Calculated properties

gas-phase abstraction reaction of Br atoms with B(CH₃)₃ to give B(CH₂)(CH₃)₂ and HBr
functional: ωB97M-V//ωB97X-D3(BJ)
ΔrH(298 K): 42.5 kJ/mol
reaction free energy ΔG at 100 °C and 1 bar: 30.3 kJ/mol
reaction free energy ΔG at 200 °C and 1 bar: 26.3 kJ/mol
reaction free energy ΔG at 300 °C and 1 bar: 22.2 kJ/mol
reaction free energy ΔG at 400 °C and 1 bar: 18.0 kJ/mol

SiHCl(CH₃)₂ + AlH₃ → SiH₂ClCH₃ + AlH₂(CH₃) (gas-phase ligand exchange)
functional: CCSD(T)//ωB97X-D3(BJ)
remark: not checked against measurements
ΔrH(298 K): 7.8 kJ/mol

gas-phase formation of RuO(OOH)F₃ and HF from RuOF₄ and H₂O₂ by protonolysis
functional: PW6B95-D3(BJ)//ωB97X-D3(BJ)
remark: the same calculation in ωB97M-V missed its lab check on transition metals' reaction enthalpies
ΔrH(298 K): -65.7 kJ/mol

AlF₃ + BBr₃ → AlBrF₂ + BBr₂F (gas-phase ligand exchange)
functional: ωB97M-V//ωB97X-D3(BJ)
remark: not checked against measurements
ΔrH(298 K): -47.9 kJ/mol
reaction free energy ΔG at 100 °C and 1 bar: -55.2 kJ/mol
reaction free energy ΔG at 200 °C and 1 bar: -57.2 kJ/mol
reaction free energy ΔG at 300 °C and 1 bar: -59.2 kJ/mol
reaction free energy ΔG at 400 °C and 1 bar: -61.1 kJ/mol

SnCl₂ + Al(C₂H₅)₃ → Sn(C₂H₅)Cl + Al(C₂H₅)₂Cl (gas-phase ligand exchange)
functional: r2SCAN-D4//ωB97X-D3(BJ)
remark: not checked against measurements
ΔrH(298 K): -18.1 kJ/mol

the gas-phase ligand exchange Sn(CH3)2Cl2 + Al(CH3)3 → Sn(CH3)3Cl + Al(CH3)2Cl
functional: ωB97M-V//ωB97X-D3(BJ)
remark: not checked against measurements
ΔrH(298 K): -62.0 kJ/mol
reaction free energy ΔG at 100 °C and 1 bar: -62.9 kJ/mol
reaction free energy ΔG at 200 °C and 1 bar: -63.3 kJ/mol
reaction free energy ΔG at 300 °C and 1 bar: -63.7 kJ/mol
reaction free energy ΔG at 400 °C and 1 bar: -64.1 kJ/mol

the gas-phase protolysis Ir(hfac)(CO)2 + N2H4 → Ir(NH2NH)(CO)2 + Hhfac, Hhfac: hexafluoroacetylacetone (enol), hfac: hexafluoroacetylacetonate
functional: ωB97M-V//ωB97X-D3(BJ)
remark: this method missed its lab check on transition metals' reaction enthalpies
ΔrH(298 K): 80.0 kJ/mol
reaction free energy ΔG at 100 °C and 1 bar: 68.7 kJ/mol
reaction free energy ΔG at 200 °C and 1 bar: 65.1 kJ/mol
reaction free energy ΔG at 300 °C and 1 bar: 61.3 kJ/mol
reaction free energy ΔG at 400 °C and 1 bar: 57.4 kJ/mol

gas-phase formation of SiHCl₂CH₃ and CH₄ from SiHCl(CH₃)₂ and HCl by protonolysis
functional: CCSD(T)//ωB97X-D3(BJ)
ΔrH(298 K): -93.0 kJ/mol